Calculated properties

[r2SCAN molecular dynamics] molybdenum (110) (clean starting surface, added hydrogen coverage 14.3 nm⁻²), recoil ejection of Mo from the surface, kick along the outward normal to the Mo atom, which has 10 Mo-Mo and 3 Mo-H bonds to the surface and lies 1.08 Å below the highest atom, 0.84 nm² cell at 0 K (remark: not checked against measurements): estimated residual outward kinetic energy of Mo after escape, for a recoil energy of 8.582 eV = 0.26 eV, estimated residual outward kinetic energy of Mo after escape, for a recoil energy of 11.32 eV = 3.15 eV